When a Pb-on-Zn substitution (Pb_Zn) in ZnO (zinc oxide) (total magnetization (μB): 0 for q = +2, 1 for q = +1) is calculated with HISS + one-dimensional multiphonon theory with HSE06 coupling (remark: other routes probably dominate; such values missed their lab check badly, and real capture can be far faster), the direct multiphonon capture cross-section at 300 K (hole capture at charge +1) is 2.8e-21 cm².
We ran HSE06 + one-dimensional multiphonon theory on a Ge-on-Si substitution next to a P-on-Si substitution (Ge_Si–P_Si) in β-silicon nitride (total magnetization (μB): 0 for q = +1, 1 for q = 0) (remark: one charge is never the lowest (negative U); from an extrapolated curve; near or past the s-wave limit, so it only shows fast capture; such values missed their lab check badly, and real capture can be far faster) and found that its direct multiphonon capture cross-section at 300 K (electron capture at charge +1) is 1.9e-12 cm², its direct multiphonon capture cross-section at 150 K (electron capture at charge +1) is 3.8e-12 cm², its direct multiphonon capture cross-section at 450 K (electron capture at charge +1) is 1.3e-12 cm², its direct multiphonon capture coefficient at 300 K (electron capture at charge +1) is 2.7e-05 cm³/s and its activation energy of the capture cross-section near 300 K (electron capture at charge +1) is -0.03 eV.
We ran HISS + one-dimensional multiphonon theory with HSE06 coupling on a N-on-B antisite defect (N_B) in h-boron nitride in P6_3/mmc, hexagonal (total magnetization (μB): 0 for q = 0, 1 for q = -1) (remark: a lower electronic state was found; the same atoms are lower as another defect; one vibration describes it poorly; such values missed their lab check badly, and real capture can be far faster) and found that its direct multiphonon capture cross-section at 300 K (electron capture at charge 0) is 1.6e-24 cm².
We ran r2SCAN + one-dimensional multiphonon theory with HSE06 coupling on a Cu-on-La substitution (Cu_La) in A-type lanthanum oxide (total magnetization (μB): 0 for q = 0, 1 for q = -1) (remark: it has rearranged away from the named sites; the host also self-traps holes; other routes probably dominate; such values missed their lab check badly, and real capture can be far faster) and found that its direct multiphonon capture cross-section at 300 K (hole capture at charge -1) is 5.4e-15 cm².